Simulation summary

tetragonal PbZr₂O₂ in I4/mmm
functional: r²SCAN
resistivity times mean free path along worst axis: 86.2 ×10⁻¹⁶ Ω m²